Computed values

Crystal & Case & Method & Remark & Result \\
\hline
amorphous In-Ga-Zn oxide (In:Ga:Zn = 2:1:1) & O atom (bonded to 1 In and 2 Ga at 1.87 to 2.15 Å), defect-free, quenched sample 7 & LAK on r2SCAN geometries & such values missed their lab check; a learned potential made the glass & ¹⁷O quadrupole coupling constant (C_Q) 5.76 MHz \\
amorphous InGaZnO4 & O atom (bonded to 2 In and 1 Ga; to 2 In, 1 Ga and 1 Zn without the defect; 3.88 Å from the defect) at interstitial H (charge -1; as a hydroxyl; nearest metals Zn at 2.4 Å, In at 2.6 Å, In at 2.6 Å, Zn at 2.8 Å and In at 3.2 Å) & HSE06 on r2SCAN geometries & such values missed their lab check; a learned potential made the glass; it may ionize in a larger cell; metals trap two of the electrons, and in HSE06 such forms are almost never as stable as charge +1; includes a lasting rearrangement of the glass & ¹⁷O quadrupole coupling constant (C_Q) 5.21 MHz \\
amorphous In-Ga-Zn oxide (In:Ga:Zn = 3:1:1) & O atom (bonded to 1 In, 1 Ga and 1 Zn; 3.31 Å from the defect) at an O vacancy (charge +2; the missing O was bonded to 2 In and 2 Zn; nearest metals In at 2.2 Å, In at 2.3 Å, Zn at 2.4 Å, Zn at 2.8 Å and Zn at 3.0 Å) & HSE06 on r2SCAN geometries & such values missed their lab check; a learned potential made the glass & ¹⁷O quadrupole coupling constant (C_Q) 3.66 MHz \\
In-Ga-Zn oxide (amorphous, 1:3:6 metal atomic ratio) & O atom (bonded to 1 In, 1 Ga and 1 Zn; 3.27 Å from the defect) at an O vacancy holding two H (charge +2; as one H on metal and a hydroxyl; the missing O was bonded to 1 In, 1 Ga and 1 Zn; nearest metals Ga at 2.1 Å, Zn at 2.5 Å, In at 2.7 Å, Zn at 3.3 Å and Ga at 3.5 Å) & HSE06 on r2SCAN geometries & such values missed their lab check; a learned potential made the glass & ¹⁷O quadrupole coupling constant (C_Q) 5.29 MHz \\
a-In-Ga-O (cation ratio In:Ga = 3:1) & O atom (bonded to 3 In and 1 Ga; 3.45 Å from the defect) at interstitial H (charge -1; as H on metal; nearest metals In at 1.8 Å, In at 2.0 Å, Ga at 2.8 Å, In at 3.0 Å and Ga at 3.7 Å) & DFT (r2SCAN) & such values missed their lab check; a learned potential made the glass; usually not the lowest form at this charge & ¹⁷O quadrupole coupling constant (C_Q) -3.10 MHz; electric field gradient asymmetry parameter 0.78 \\
amorphous In2O3 & O atom (bonded to 4 In; 3.24 Å from the defect) at an O vacancy holding one H (charge +1; as H on metal; the missing O was bonded to 3 In; nearest metals In at 1.9 Å, In at 2.0 Å, In at 2.9 Å, In at 3.6 Å and In at 3.7 Å) & DFT (r2SCAN) & such values missed their lab check; a learned potential made the glass; the sign means little, as η is near 1 & ¹⁷O quadrupole coupling constant (C_Q) 1.30 MHz; electric field gradient asymmetry parameter 0.94 \\
In-Ga-Zn oxide (amorphous, 3:1:2 metal atomic ratio) & O atom (bonded to 3 In and 1 Zn; 3.40 Å from the defect) at an O vacancy holding one H (charge +1; as H on metal; the missing O was bonded to 3 In; nearest metals In at 2.0 Å, In at 2.0 Å, In at 2.2 Å, Ga at 3.5 Å and Zn at 3.7 Å) & HSE06 on r2SCAN geometries & such values missed their lab check; a learned potential made the glass & ¹⁷O quadrupole coupling constant (C_Q) 1.30 MHz \\
In-Ga-Zn oxide (amorphous, 1:1:2 metal atomic ratio) & O atom (bonded to 1 In, 1 Ga and 1 Zn; 2.90 Å from the defect) at an O vacancy (charge 0; the missing O was bonded to 1 In and 2 Ga; nearest metals Ga at 1.5 Å, Ga at 1.6 Å, In at 2.3 Å, Zn at 3.1 Å and Ga at 3.4 Å) & DFT (r2SCAN) & such values missed their lab check; a learned potential made the glass & ¹⁷O quadrupole coupling constant (C_Q) 4.99 MHz; electric field gradient asymmetry parameter 0.83 \\